Relaxed structures from a DFT study of interstitial Re in Al6Re (Cmcm)

They can include metastable forms and reference structures, such as a clean host or a free molecule. Learned potentials proposed many of the starting structures, and made any amorphous part.

A periodic cell (Al192Re33), relaxed in r2SCAN:
225
Lattice="0 -13.1459 -8.9986 0 13.1459 -8.9986 15.1801 0 8.9986" pbc="T T T"
Al 1.37 1.35 -15.789
Al 0.005 -0.906 -14.354
Al 1.332 -3.405 -13.472
Al 2.46 0.033 -13.473
Al 5.114 0.001 -13.474
Al 1.328 3.225 -13.488
Al 3.781 -2.417 -12.603
Al 7.584 0.865 -12.587
Al 3.783 4.108 -12.53
Al 1.511 -8.064 -11.483
Al 1.361 -1.398 -11.305
Al 6.215 -1.391 -11.294
Al 1.362 5.203 -11.275
Al 8.962 -1.375 -11.225
Re 3.788 -0.3 -11.221
Al 2.422 1.904 -11.205
Al 5.154 1.905 -11.213
Re 7.583 2.99 -11.224
Re 3.789 6.279 -11.249
Re 0.019 9.6 -11.249
Al 2.435 -4.678 -11.099
Al 5.163 -4.654 -11.12
Al 0.022 -5.756 -9.896
Al 3.796 -2.477 -9.917
Al 0.006 0.843 -9.905
Al 7.575 0.822 -9.911
Al 0.023 7.477 -9.903
Al 3.789 4.239 -9.784
Al 1.297 3.246 -9.053
Al 2.459 -6.751 -9.01
Al 5.112 -6.655 -9.011
Al 6.277 -3.254 -8.978
Al 8.928 -3.315 -8.973
Al 1.308 -3.241 -8.985
Al 2.43 -0.191 -8.996
Al 5.147 -0.159 -8.984
Al 10.039 0.017 -8.969
Al 12.681 0.006 -8.966
Al 6.269 3.207 -9.017
Al 8.909 3.258 -8.956
Al 2.456 6.598 -9.025
Al 5.121 6.612 -9.017
Al 1.36 9.982 -9.014
Al 1.302 -9.623 -8.943
Al 3.769 2.127 -8.425
Al 3.783 8.995 -8.19
Al 3.757 -10.806 -8.132
Al 3.789 -4.187 -8.053
Al 11.392 -4.15 -8.053
Al 7.599 5.679 -8.088
Al 7.611 -7.43 -8.045
Al 7.619 -0.866 -8.037
Al 15.149 -0.884 -8.034
Al 11.37 2.423 -8.043
Al 2.391 4.623 -7.068
Al 5.159 4.61 -7.059
Al 1.347 1.315 -6.936
Al 6.224 7.948 -6.854
Al 1.358 7.957 -6.879
Al 2.41 -2.008 -6.776
Al 5.176 -1.999 -6.76
Al 6.206 1.317 -6.834
Re 0.01 3.562 -6.77
Re 3.794 -12.896 -6.71
Re 7.592 -9.584 -6.716
Al 2.424 -8.502 -6.665
Al 5.163 -8.51 -6.717
Re 3.795 -6.321 -6.75
Re 11.385 -6.297 -6.724
Al 1.384 -5.208 -6.735
Al 6.204 -5.21 -6.732
Al 8.959 -5.217 -6.712
Re 7.599 -3.017 -6.729
Re 15.166 -3.02 -6.722
Al 10.01 -1.929 -6.72
Al 12.747 -1.931 -6.729
Re 3.781 0.176 -6.74
Re 11.374 0.277 -6.719
Al 8.942 1.368 -6.666
Al 13.802 1.359 -6.713
Re 7.521 3.553 -6.705
Al 9.976 4.644 -6.715
Al 12.733 4.635 -6.713
Re 3.785 6.812 -6.688
Al 8.956 7.924 -6.701
Al 5.185 11.23 -6.727
Al 2.396 11.219 -6.648
Al 3.77 2.511 -5.81
Al 3.803 9.101 -5.545
Al 3.796 -10.715 -5.432
Al 7.591 -7.449 -5.374
Al 11.38 -4.173 -5.367
Al 0.101 -0.828 -5.412
Al 11.353 2.405 -5.355
Al 0.087 5.726 -5.438
Al 7.454 5.711 -5.388
Al 3.801 -4.219 -5.256
Al 7.511 -0.883 -5.35
Al 3.808 4.993 -4.73
Al 1.27 3.163 -4.606
Al 6.25 -9.873 -4.475
Al 8.921 -9.871 -4.474
Al 12.71 -6.658 -4.49
Al 2.461 -6.572 -4.493
Al 5.124 -6.606 -4.496
Al 10.054 -6.58 -4.473
Al 1.351 -3.325 -4.504
Al 6.232 -3.311 -4.499
Al 8.911 -3.271 -4.476
Al 13.848 -3.286 -4.467
Al 10.055 -0.06 -4.481
Al 12.711 -0.019 -4.476
Al 13.831 3.277 -4.488
Al 8.869 3.356 -4.466
Al 10.052 6.511 -4.491
Al 12.71 6.557 -4.477
Al 6.25 9.775 -4.481
Al 8.915 9.867 -4.476
Al 5.092 0.53 -4.447
Al 2.435 0.593 -4.423
Al 6.13 3.196 -4.369
Al 2.373 7.079 -4.445
Al 5.224 7.066 -4.431
Al 3.766 -1.773 -4.327
Al 7.589 -5.704 -3.571
Al 11.38 -2.442 -3.552
Al 7.65 0.901 -3.565
Al 15.162 0.851 -3.583
Al 11.372 4.15 -3.555
Al 15.167 7.471 -3.596
Al 11.385 10.722 -3.558
Al 11.379 -9.007 -3.545
Al 15.061 -5.742 -3.548
Al 7.709 7.431 -3.543
Re 3.446 2.972 -3.378
Al 1.415 -1.339 -2.417
Al 6.184 -1.324 -2.412
Al 5.156 -4.662 -2.277
Re 3.802 -0.187 -2.285
Re 15.171 2.991 -2.251
Al 6.206 5.156 -2.328
Re 3.811 6.234 -2.339
Al 12.77 8.504 -2.254
Al 10.003 -11.234 -2.224
Al 12.739 -11.208 -2.23
Al 6.213 -7.949 -2.238
Al 8.949 -7.943 -2.211
Al 13.851 -7.944 -2.201
Re 11.369 -6.865 -2.222
Al 9.995 -4.658 -2.23
Al 12.733 -4.663 -2.227
Al 2.43 -4.649 -2.25
Re 7.563 -3.558 -2.247
Re 15.171 -3.594 -2.213
Al 8.941 -1.365 -2.215
Al 13.802 -1.39 -2.211
Re 11.382 -0.295 -2.225
Al 10.042 1.919 -2.233
Al 12.75 1.91 -2.243
Re 0.043 2.991 -2.236
Re 7.676 3.012 -2.19
Al 8.971 5.229 -2.178
Al 13.813 5.211 -2.231
Re 11.399 6.297 -2.224
Al 10.035 8.502 -2.217
Re 7.6 9.574 -2.216
Re 11.372 12.865 -2.222
Al 5.312 1.93 -2
Al 2.26 1.731 -1.605
Al 3.814 -2.492 -1.216
Al 3.808 4.075 -1.016
Al 11.38 -8.988 -0.866
Al 7.57 -5.682 -0.879
Al 11.38 -2.431 -0.872
Al 7.626 0.855 -0.876
Al 11.394 4.165 -0.869
Al 7.579 7.428 -0.879
Al 11.393 10.729 -0.874
Al 13.841 -9.864 0.019
Al 10.043 -6.572 0.027
Al 12.705 -6.553 0.02
Al 13.837 -3.363 0.029
Al 8.902 -3.289 0.012
Al 6.234 -3.24 -0.015
Al 5.122 -0.058 0.014
Al 10.062 -0.028 0.033
Al 12.707 0.03 0.016
Al 13.832 3.245 0.003
Al 8.945 3.286 0.048
Al 6.29 3.355 0.046
Al 10.064 6.589 0.029
Al 12.718 6.611 0.016
Al 13.866 9.838 0.016
Al 2.473 -0.287 0.072
Al 11.364 -4.16 0.949
Al 7.59 -0.863 0.946
Al 15.122 -0.891 0.912
Al 11.385 2.421 0.943
Al 15.146 5.699 0.872
Al 15.131 -7.388 1.013
Al 12.765 4.651 2.237
Re 15.169 -9.585 2.273
Re 11.374 -6.305 2.274
Al 13.8 -5.209 2.317
Re 7.591 -3.013 2.262
Re 15.168 -3.009 2.269
Al 10.013 -1.932 2.275
Al 12.749 -1.931 2.266
Re 11.382 0.275 2.275
Al 6.211 1.357 2.26
Al 8.956 1.352 2.288
Al 13.796 1.366 2.292
Al 10.024 4.645 2.275
Al 13.803 7.926 2.305
Al 11.39 -4.177 3.638
Al 7.578 -0.898 3.632
Al 11.397 2.407 3.629
Al 15.178 -7.482 3.671
Al 13.856 -3.234 4.52
Al 12.708 -0.062 4.511
Al 10.05 -0.003 4.525
Al 13.851 3.354 4.518
Al 15.049 0.827 5.485
Al 13.816 -1.362 6.807
Al 15.08 0.874 8.185

A periodic cell (Al192Re33), relaxed in r2SCAN:
225
Lattice="0 -13.1459 -8.9986 0 13.1459 -8.9986 15.1801 0 8.9986" pbc="T T T"
Al 1.353 1.351 -15.83
Al 0.048 -0.879 -14.388
Al 1.356 -3.297 -13.528
Al 2.403 0.365 -13.475
Al 5.186 0.365 -13.475
Al 1.331 3.252 -13.507
Al 3.794 -1.838 -13.398
Al 7.675 0.913 -12.622
Al 3.794 4.113 -12.548
Al 2.37 -4.821 -11.414
Al 5.217 -4.82 -11.413
Al 1.371 -1.298 -11.421
Al 6.216 -1.299 -11.42
Al 1.356 -7.947 -11.259
Al 8.956 -1.368 -11.26
Re 3.794 -0.244 -11.291
Re 3.794 6.29 -11.261
Re 0.001 9.577 -11.266
Re 0.06 -3.545 -11.25
Al 2.416 1.974 -11.208
Al 5.172 1.974 -11.208
Re 7.608 3.024 -11.245
Al 1.367 5.207 -11.23
Al 3.792 -2.723 -10.84
Al 7.622 0.847 -9.956
Al 0.047 -5.641 -9.851
Al 3.794 4.207 -9.867
Al 2.4 0.151 -9.072
Al 5.188 0.152 -9.072
Al 1.326 -9.864 -9.005
Al 2.468 -6.661 -8.998
Al 5.12 -6.661 -8.998
Al 8.854 -3.268 -9.01
Al 1.459 -3.023 -9.009
Al 6.129 -3.024 -9.009
Al 10.062 0.022 -9
Al 12.718 0.015 -9.003
Al 1.315 3.269 -9
Al 6.273 3.268 -9
Al 8.929 3.284 -8.998
Al 2.463 6.62 -9.02
Al 5.125 6.62 -9.02
Al 1.331 9.855 -9.021
Re 3.795 -1.915 -8.547
Al 3.794 -10.851 -8.191
Al 7.605 -7.467 -8.128
Al 11.365 -4.155 -8.102
Al 15.166 -0.873 -8.09
Al 3.794 2.422 -8.1
Al 11.382 2.427 -8.084
Al 7.591 5.7 -8.106
Al 3.794 -4.232 -7.97
Al 7.625 -0.804 -8.025
Al 3.794 9.038 -8.03
Re 7.596 -9.588 -6.757
Al 2.407 -8.518 -6.778
Al 5.181 -8.518 -6.778
Re 11.385 -6.29 -6.752
Al 1.355 -5.222 -6.752
Al 6.234 -5.222 -6.752
Al 8.966 -5.212 -6.764
Re 15.165 -3.01 -6.761
Al 10.033 -1.919 -6.757
Re 3.794 0.286 -6.769
Re 0.003 3.568 -6.754
Re 7.585 3.568 -6.754
Al 2.425 4.65 -6.795
Al 5.163 4.65 -6.795
Al 10.013 4.653 -6.752
Al 12.749 4.652 -6.766
Re 3.794 6.847 -6.78
Al 1.374 7.945 -6.752
Al 6.214 7.945 -6.752
Al 8.96 7.933 -6.765
Al 2.396 11.184 -6.801
Al 5.192 11.184 -6.801
Re 3.794 -12.911 -6.701
Re 3.794 -6.336 -6.744
Re 7.628 -3.003 -6.742
Al 12.76 -1.917 -6.748
Re 11.395 0.286 -6.75
Al 1.367 1.377 -6.731
Al 6.221 1.377 -6.732
Al 8.974 1.38 -6.727
Al 13.806 1.359 -6.72
Al 2.348 -1.956 -6.5
Al 5.24 -1.957 -6.5
Al 3.794 -10.631 -5.535
Al 3.794 2.446 -5.457
Al 7.602 -7.439 -5.437
Al 11.402 -4.15 -5.415
Al 7.614 -0.887 -5.365
Al 11.391 2.42 -5.396
Al -0.001 5.715 -5.424
Al 7.589 5.715 -5.424
Al 3.794 8.881 -5.242
Al 3.794 -4.401 -5.117
Al 6.258 -9.894 -4.508
Al 8.925 -9.812 -4.499
Al 2.434 -6.69 -4.506
Al 5.154 -6.69 -4.506
Al 10.059 -6.575 -4.501
Al 12.715 -6.567 -4.5
Al 1.295 -3.376 -4.5
Al 6.294 -3.376 -4.5
Al 8.944 -3.304 -4.5
Al 13.869 -3.281 -4.494
Al 10.064 0.011 -4.5
Al 12.711 -0.032 -4.509
Al 2.466 0.072 -4.494
Al 5.123 0.072 -4.494
Al 1.334 3.296 -4.499
Al 6.254 3.296 -4.499
Al 8.918 3.297 -4.501
Al 13.843 3.334 -4.499
Al 2.456 6.493 -4.537
Al 5.132 6.493 -4.536
Al 10.053 6.579 -4.5
Al 12.709 6.571 -4.501
Al 6.232 9.849 -4.529
Al 8.899 9.864 -4.494
Al 3.794 -2.301 -3.762
Al 11.398 -8.98 -3.59
Al 7.603 -5.738 -3.58
Al 15.147 -5.716 -3.573
Al 11.399 -2.431 -3.582
Al 7.592 0.883 -3.598
Al 15.093 0.913 -3.624
Al 3.794 4.095 -3.569
Al 11.371 4.166 -3.59
Al 7.621 7.429 -3.573
Al 15.165 7.408 -3.58
Al 11.369 10.715 -3.582
Al 10.035 -11.205 -2.258
Al 12.759 -11.223 -2.256
Al 2.431 -4.652 -2.31
Al 5.157 -4.652 -2.31
Re 7.587 -3.569 -2.267
Al 1.37 -1.371 -2.273
Al 6.218 -1.371 -2.273
Al 8.962 -1.366 -2.251
Al 13.812 -1.368 -2.261
Re 11.381 -0.279 -2.254
Al 10.009 1.923 -2.256
Al 12.733 1.941 -2.258
Al 6.232 5.199 -2.26
Re 7.529 9.601 -2.251
Re 11.387 12.866 -2.254
Al 6.221 -7.939 -2.232
Al 8.972 -7.929 -2.235
Al 13.814 -7.927 -2.227
Re 11.396 -6.846 -2.249
Al 10.025 -4.648 -2.248
Al 12.781 -4.636 -2.233
Re 3.794 -0.289 -2.246
Al 2.42 1.909 -2.213
Al 5.168 1.909 -2.213
Re 7.592 3.004 -2.248
Re 15.161 3.024 -2.246
Al 8.954 5.218 -2.227
Al 13.796 5.217 -2.235
Re 3.794 6.224 -2.25
Re 11.372 6.3 -2.249
Al 9.987 8.51 -2.233
Al 12.743 8.498 -2.248
Al 3.794 -2.488 -0.996
Al 15.146 0.847 -0.958
Al 11.389 -8.981 -0.902
Al 7.593 -5.694 -0.906
Al 11.403 -2.411 -0.9
Al 0.011 0.861 -0.908
Al 7.578 0.861 -0.909
Al 3.794 4.12 -0.895
Al 11.379 4.165 -0.902
Al 7.541 7.505 -0.852
Al 15.175 7.451 -0.906
Al 11.365 10.735 -0.9
Al 13.845 -9.882 0
Al 10.06 -6.567 -0.003
Al 12.722 -6.554 -0.007
Al 6.257 -3.291 -0.023
Al 8.926 -3.294 -0.012
Al 13.914 -3.269 -0.011
Al 2.461 -0.083 0.004
Al 5.127 -0.083 0.004
Al 10.05 0.015 -0.004
Al 12.706 0.022 -0.002
Al 6.263 3.282 -0.006
Al 8.924 3.264 0
Al 13.84 3.284 0.001
Al 10.046 6.592 -0.008
Al 12.708 6.579 -0.003
Al 13.842 9.852 -0.012
Al 15.164 -7.467 0.871
Al 11.403 -4.155 0.897
Al 7.603 -0.873 0.909
Al 11.386 2.427 0.915
Al 15.178 5.7 0.893
Al 15.142 -0.804 0.973
Re 15.172 -9.588 2.241
Re 11.384 -6.29 2.246
Al 13.802 -5.212 2.235
Re 7.603 -3.01 2.238
Al 12.736 -1.92 2.242
Re 11.373 0.286 2.249
Al 6.235 1.351 2.168
Al 10.019 4.652 2.233
Al 12.756 4.653 2.246
Al 13.808 7.933 2.234
Re 15.141 -3.002 2.257
Al 10.008 -1.917 2.251
Al 8.962 1.359 2.279
Al 13.795 1.381 2.272
Al 15.166 -7.439 3.561
Al 11.367 -4.15 3.584
Al 7.541 -0.879 3.609
Al 15.155 -0.887 3.633
Al 11.377 2.42 3.603
Al 13.824 -3.304 4.499
Al 10.057 -0.032 4.489
Al 12.704 0.01 4.499
Al 13.851 3.297 4.498
Al 15.176 0.883 5.401
Al 13.806 -1.366 6.748
Re 15.176 3.004 6.75

A periodic cell (Al192Re33), relaxed in r2SCAN:
225
Lattice="0 -13.1459 -8.9986 0 13.1459 -8.9986 15.1801 0 8.9986" pbc="T T T"
Al 0.01 -0.889 -17.12
Re 0.011 -3.013 -15.766
Al 1.374 1.361 -15.777
Al 0.014 -0.87 -14.433
Al 1.345 -3.328 -13.517
Al 2.472 0.029 -13.523
Al 5.129 0.02 -13.509
Al 1.333 3.295 -13.52
Al 0.002 -5.701 -12.618
Al 3.801 -2.392 -12.59
Al 7.645 0.846 -12.599
Al 3.82 4.13 -12.569
Al 0.018 7.423 -12.605
Al 1.386 -7.948 -11.307
Re 0.007 -3.579 -11.265
Al 1.354 -1.37 -11.304
Al 6.307 -1.355 -11.29
Al 8.997 -1.38 -11.297
Al 5.237 1.931 -11.267
Al 2.413 1.951 -11.332
Re 0.003 2.989 -11.263
Re 7.624 3.004 -11.277
Re 3.808 6.289 -11.269
Re 0.008 9.567 -11.271
Al 2.432 -4.652 -11.231
Al 5.194 -4.654 -11.195
Re 3.784 -0.237 -11.227
Al 1.389 5.188 -11.241
Al 0.025 -5.731 -9.941
Al 3.82 -2.442 -9.896
Al 0.047 0.844 -9.915
Al 7.437 0.85 -9.923
Al -0.001 7.442 -9.922
Al 3.804 4.215 -9.806
Al 6.277 -3.089 -9.07
Re 5.247 -0.278 -9.127
Al 1.329 -9.82 -9.008
Al 5.141 -6.702 -9.021
Al 2.48 -6.633 -9.021
Al 1.348 -3.25 -9.022
Al 8.915 -3.324 -9.018
Al 10.021 0.003 -9.02
Al 12.707 -0.039 -9.016
Al 1.394 3.236 -9.03
Al 8.904 3.232 -9.012
Al 6.26 3.349 -9.035
Al 5.15 6.579 -9.019
Al 2.474 6.675 -9.048
Al 1.347 9.832 -9.02
Al 2.42 -0.317 -8.946
Al 3.908 1.86 -8.848
Al 3.815 -10.73 -8.15
Al 3.847 -4.253 -8.171
Al 0 -7.439 -8.096
Al 7.619 -7.435 -8.089
Al 11.399 -4.176 -8.111
Al 7.563 -0.866 -8.085
Al 11.377 2.388 -8.123
Al 7.598 5.702 -8.094
Al 3.822 9.027 -8.131
Al 5.156 -1.891 -6.956
Al 6.141 1.326 -6.951
Re 3.807 -12.861 -6.776
Re 0.006 -9.588 -6.767
Re 7.6 -9.589 -6.769
Al 2.438 -8.513 -6.77
Al 5.174 -8.517 -6.754
Re 3.812 -6.328 -6.768
Re 11.4 -6.315 -6.77
Al 1.4 -5.221 -6.776
Al 6.217 -5.207 -6.793
Al 8.971 -5.234 -6.767
Re 7.619 -3.047 -6.773
Al 2.419 -2.009 -6.769
Al 10.03 -1.94 -6.795
Al 12.764 -1.944 -6.764
Re 11.41 0.261 -6.771
Al 1.164 1.068 -6.845
Al 13.816 1.354 -6.771
Re 0.131 3.51 -6.761
Re 7.55 3.545 -6.779
Al 10.005 4.621 -6.783
Al 12.752 4.633 -6.767
Al 2.237 5.072 -6.803
Re 3.843 6.938 -6.778
Al 6.255 7.947 -6.786
Al 8.967 7.922 -6.758
Al 1.38 7.955 -6.777
Al 2.43 11.233 -6.792
Al 5.183 11.238 -6.766
Re 3.69 0.327 -6.687
Al 8.939 1.339 -6.741
Al 5.093 4.64 -6.726
Al 3.03 2.763 -6.536
Al 3.82 -4.161 -5.474
Al 7.697 -0.884 -5.452
Al 3.8 -10.713 -5.443
Al 0.008 -7.452 -5.422
Al 7.598 -7.457 -5.414
Al 11.394 -4.175 -5.429
Al 11.378 2.404 -5.441
Al 7.572 5.674 -5.418
Al 3.819 9.058 -5.445
Al 2.354 -0.409 -4.55
Al 5.21 -0.447 -4.615
Al 6.278 -9.87 -4.519
Al 8.938 -9.862 -4.522
Al 2.48 -6.599 -4.521
Al 5.133 -6.591 -4.523
Al 10.065 -6.595 -4.519
Al 12.716 -6.605 -4.524
Al 1.335 -3.258 -4.521
Al 8.926 -3.306 -4.522
Al 13.863 -3.282 -4.516
Al 6.258 -3.24 -4.544
Al 10.079 -0.003 -4.52
Al 12.73 -0.025 -4.522
Al 6.24 3.22 -4.535
Al 8.906 3.254 -4.538
Al 13.852 3.276 -4.52
Al 10.06 6.534 -4.525
Al 12.723 6.559 -4.518
Al 2.465 6.678 -4.507
Al 5.142 6.657 -4.521
Al 8.931 9.848 -4.52
Al 6.267 9.854 -4.502
Al 3.869 1.683 -4.362
Al 1.346 3.308 -4.445
Al 3.826 4.239 -3.864
Al 11.402 -9.015 -3.59
Al 7.599 -5.705 -3.622
Al 11.395 -2.44 -3.612
Al 0.015 0.82 -3.593
Al 7.559 0.808 -3.573
Al 15.178 0.858 -3.613
Al 11.384 4.135 -3.62
Al 7.617 7.42 -3.613
Al 11.395 10.71 -3.613
Al 3.793 -2.533 -3.518
Al 6.226 5.18 -2.351
Al 12.753 -11.238 -2.253
Al 6.239 -7.944 -2.28
Al 8.975 -7.938 -2.269
Al 13.816 -7.949 -2.261
Re 11.4 -6.867 -2.271
Al 2.425 -4.667 -2.286
Al 5.191 -4.672 -2.26
Al 10.022 -4.665 -2.273
Al 12.763 -4.668 -2.287
Re 7.592 -3.576 -2.272
Al 8.979 -1.386 -2.266
Re 11.397 -0.3 -2.269
Re 3.807 -0.244 -2.344
Al 10.024 1.898 -2.28
Al 12.765 1.902 -2.276
Re 7.618 2.987 -2.277
Al 8.97 5.199 -2.27
Al 13.824 5.194 -2.271
Re 3.807 6.295 -2.287
Re 11.403 6.271 -2.272
Al 10.031 8.471 -2.276
Al 12.762 8.48 -2.261
Re 7.619 9.55 -2.276
Re 11.4 12.846 -2.264
Al 10.015 -11.253 -2.244
Al 1.355 -1.369 -2.18
Al 6.246 -1.369 -2.204
Al 13.81 -1.382 -2.244
Al 2.389 1.942 -2.122
Al 5.226 1.953 -2.098
Al 3.798 4.13 -1.014
Al 11.38 -8.991 -0.905
Al 7.608 -5.719 -0.934
Al 11.398 -2.443 -0.927
Al 3.798 -2.343 -0.884
Al 7.615 0.882 -0.895
Al 11.413 4.138 -0.935
Al 7.586 7.421 -0.927
Al 11.383 10.704 -0.928
Al 13.849 -9.851 -0.013
Al 10.06 -6.58 -0.021
Al 12.723 -6.574 -0.022
Al 13.847 -3.385 -0.02
Al 6.271 -3.263 -0.024
Al 8.929 -3.305 -0.023
Al 2.472 0.02 -0.024
Al 5.139 -0.001 -0.023
Al 10.062 -0.037 -0.024
Al 12.708 0.023 -0.03
Al 13.882 3.238 -0.006
Al 8.938 3.3 -0.024
Al 6.282 3.367 -0.019
Al 10.066 6.547 -0.025
Al 12.718 6.546 -0.019
Al 13.861 9.851 -0.021
Al 15.068 -0.971 0.841
Al 15.131 5.658 0.846
Al 11.375 -4.18 0.891
Al 7.6 -0.885 0.878
Al 11.385 2.411 0.887
Re 11.384 -6.317 2.23
Al 13.812 -5.249 2.238
Re 15.156 -3.059 2.225
Re 7.599 -3.007 2.232
Al 12.721 -1.971 2.228
Al 10.011 -1.939 2.23
Re 11.377 0.266 2.229
Al 6.23 1.365 2.216
Al 8.964 1.358 2.217
Al 13.747 1.395 2.248
Al 10.024 4.641 2.234
Al 12.783 4.612 2.227
Al 13.818 7.922 2.227
Al 11.382 -4.189 3.584
Al 7.599 -0.869 3.562
Al 15.051 -0.938 3.579
Al 11.385 2.415 3.571
Al 15.137 5.678 3.591
Al 13.847 -3.359 4.479
Al 10.066 -0.023 4.483
Al 12.704 0.014 4.497
Al 13.867 3.238 4.472
Al 13.806 -1.385 6.706
Re 15.171 2.99 6.735
Al 15.163 0.868 8.096
